At the PW91 level, Mg(In) (site 1 of 5) in rhombohedral ordered InAs₀.₈Sb₀.₂ in R3m (Mg doping level: 20%) shows a calculated E_LUMO − E_HOMO of 0.000 eV.

According to LDA, the (112̄0) surface of trigonal TaWN₂ in P3m1 (t_film = 7.5 Å) has a mean nearest-neighbor separation of 1.986 Å, a slab thickness between the outermost nuclei of 6.610 Å and a min. internuclear distance of 1.922 Å.

At the r²SCAN+D3(BJ) level, a nanosheet of rhombohedral B₄N₃P in R3̄m (layer count 2) shows a mean nearest-neighbor separation of 1.509 Å, a vertical height h between the lowest and highest atoms of 5.517 Å and an average spacing between adjacent layers of 3.588 Å.

According to PET-OMAD-S (machine-learned potential), orthorhombic TiTaSi₄ in F222 has a volume per atom of 14.1 Å^3/atom.

According to GGA-PBEsol, monoclinic ordered ZnSn₀.₂₅Ge₀.₇₅O₃ in Cm (remark: doubtful: it includes the strain energy of another functional's geometry) has a formation energy referenced to the Ibam phases of ZnGeO₃ and ZnSnO₃ of 1.656 meV atom⁻¹.

At the GGA-PBEsol level, Zn(Al) in α-YAl₃ (substitution level 1/18) shows a cell length a of 6.204 Å, a c-axis length of 4.588 Å, an average nearest-neighbor distance at the 12-coordinate dopant site of 2.981 Å and an atomic volume change ΔΩ/Ω_0 of -0.560 %.

At the GGA-PBE level, the (110) surface of tetragonal VNbC₂ in P4/mmm (t_film = 4.4 Å) shows a specific surface energy of 1.41 J/m^2.

At the r²SCAN level, the (101̄0) surface of wurtzite AlN (t_film = 13.6 Å) shows a mean nearest-neighbor separation of 1.845 Å, a slab thickness between the outermost nuclei of 11.55 Å and a min. internuclear distance of 1.760 Å.

At the vdW-DF-C09 level, beta-TaNO (remark: doubtful: it includes the strain energy of another functional's geometry) shows an enthalpy of formation of -2.33 eV/atom.

According to PW91, the (010) surface of orthorhombic Co₄Pd in Immm (t_film = 7.1 Å) has an electronic DOS in a window of about ±0.2 eV centered on the Fermi energy of 1.224 states/eV per atom, a degree of spin polarisation around E_F of -76.85 % and a largest local spin magnetic moment μ_spin of 1.922 Bohr magnetons.

At the r²SCAN level, the (11-20) surface of NbSi3C4 in R3m (6.3 Å film) shows a CBM depth below vacuum of 4.19 eV.

According to GGA-PBEsol, the (110) surface of rock salt ZrN in Fm3̄m (t_film = 6.4 Å) has a mean nearest-neighbor separation of 2.167 Å, a slab thickness between the outermost nuclei of 4.667 Å and a min. internuclear distance of 2.146 Å.